DFT results

## C15H13Cl2N3O5Pt (P-1)
r²SCAN+rVV10 results
mean Bader charge (N): -1.24 e
mean Bader charge (H): 0.20 e
mean Bader charge (Pt): 0.81 e
mean Bader charge (C): 0.20 e
mean Bader charge (O): -1.09 e
mean Bader charge (Cl): 1.37 e

## Rb3V2Cl2F5 (I4/mmm)
r²SCAN+U results
electron mass (in the ab plane): 1.7 m_e
electron mass (along c): 8.9 m_e

## U2Mo (Fmmm)
r²SCAN results
electrons per atom (filled shells, U 6d): 2.8
band centre from the Fermi level (filled shells, U 6d): -2.38 eV
electrons per atom (filled shells, U 5f): 3.0
band centre from the Fermi level (filled shells, U 5f): -1.04 eV
electrons per atom (filled shells, Mo 4d): 5.0
band centre from the Fermi level (filled shells, Mo 4d): -1.90 eV

## Hf2AuSi2 (P4/mbm)
r²SCAN results
mean interband ε2 from 800 to 2500 nm: 23

## Sr4RhGa3 (Pmm2)
r²SCAN results
theoretical band gap: 0.0 eV

## Hf2Ni3AgAl2 (P3m1)
r²SCAN results
electrons per atom (filled shells, Hf 5d): 3.1
band centre from the Fermi level (filled shells, Hf 5d): -2.58 eV
electrons per atom (filled shells, Ni 3d): 8.8
band centre from the Fermi level (filled shells, Ni 3d): -2.25 eV
electrons per atom (filled shells, Ag 4d): 9.6
band centre from the Fermi level (filled shells, Ag 4d): -5.99 eV

## Pd5Pt4Au (P4/mmm)
r²SCAN results
permittivity at 633 nm (ε1): -20
permittivity at 633 nm (ε2): 20

## Cr3Ni3Rh2 (Immm)
r²SCAN results
remark: metallic, and in good metals electrons carry most of the heat
bulk over shear modulus: 1.72
longitudinal sound speed: 5.95 km/s
transverse sound speed: 3.40 km/s
mean sound speed: 3.78 km/s
Debye temperature: 487 K
minimum lattice thermal conductivity: 1.3 W/(m K)

## Ag2RuO4 (Pnma)
HSE results
theoretical least direct gap: 1.77 eV

## In14BiSb (Amm2)
r²SCAN results
states at Fermi level with spin-orbit coupling: 0.42 per eV per atom

## AcCu2Al (R-3m)
r²SCAN results
mean Bader charge (Ac): 1.46 e
mean Bader charge (Cu): -1.20 e
mean Bader charge (Al): 0.95 e

## HfMnRhIr (F-43m)
r²SCAN results
magnetic moment: 1.2 μB/atom

## La2Pd4GaSn3 (P-4m2)
r²SCAN results
electrons per atom (filled shells, Sn 5p): 2.7
band centre from the Fermi level (filled shells, Sn 5p): -2.75 eV

## ZnGaAl3 (P2_1/m)
r²SCAN results
permittivity at 633 nm (ε1): -54
permittivity at 633 nm (ε2): 18

## Cu3Al (Pm-3n)
r²SCAN results
formation energy: -0.1 eV/atom
measured: Cu3Al (phase not stated): formation enthalpy -16.8 kcal/mol (298 K)

## MgIrIn4 (Pmma)
r²SCAN results
interband ε2 (3 eV): 18
interband ε2 (5 eV): 5.9

## YNiGaAl3 (Cmcm)
r²SCAN results
interband ε2 (3 eV): 18
interband ε2 (5 eV): 8.2

## LiTaO3 (Cmcm)
r²SCAN shifted to the HSE06 gap results
refractive index at 589 nm (along a): 2.20
refractive index at 589 nm (along b): 2.19
refractive index at 589 nm (along c): 2.15
measured: LiTaO3 (R3c): refractive index 2.183 (single crystal, in the basal plane, typical value), refractive index 2.18 (at 630 nm, along c, 298 K)

## Na2NbOF5 (Cm)
r²SCAN results
volume: 13 Å³/atom

## BaMoO3 (C222_1)
r²SCAN+U results
electron effective mass: 14.00 m_e

## Sc2Pt3In (P-3m1)
r²SCAN results
shear modulus: 34.4 GPa
Young's modulus: 95.8 GPa
Poisson ratio: 0.40
density: 12.4 g/cm³
hydrostatic bulk modulus: 152 GPa
universal anisotropy index: 3.5

## PtU2S4 (Fdd2)
r²SCAN shifted to the HSE06 gap results
refractive index at 589 nm (along a): 3.49
refractive index at 589 nm (along b): 3.72
refractive index at 589 nm (along c): 3.17

## Fr4PoS (P4/mmm)
r²SCAN+rVV10 results
volume: 55 Å³/atom

## RhPd8Pt2 (C2/m)
r²SCAN results
volume: 15 Å³/atom

## Li3HF2 (P3m1)
HSE results
theoretical least direct gap: 7.00 eV
theoretical band gap with spin-orbit coupling: 6.06 eV

## Tl2ReCl4F2 (C2/m)
r²SCAN+rVV10 results
volume: 23 Å³/atom

## BaMgHgBi2 (P3m1)
r²SCAN+rVV10 results
states at Fermi level with spin-orbit coupling: 0.05 per eV per atom

## Mg5Sb4 (Cmce)
r²SCAN results
colour CIELAB (L*): 75
colour CIELAB (a*): 1
colour CIELAB (b*): -3
colour CIELAB (C*): 3

## NpRhIr2B2 (Cmmm)
r²SCAN results
sizes of spin moments (with spin-orbit coupling, Np): 3.44 μB
net spin moment (with spin-orbit coupling): 3.60 μB per formula unit

## Th2RuPt3Si4 (P-4m2)
r²SCAN results
permittivity at 633 nm (ε1): 10
permittivity at 633 nm (ε2): 21

## CaPt4Ga2Al (R-3m)
r²SCAN results
states at Fermi level with spin-orbit coupling: 0.37 per eV per atom

## YCoRu (Imma)
r²SCAN results
states at the Fermi level per eV per atom of its element (Y 4d): 0.37
states at the Fermi level per eV per atom of its element (Co 3d): 0.50
states at the Fermi level per eV per atom of its element (Ru 4d): 0.60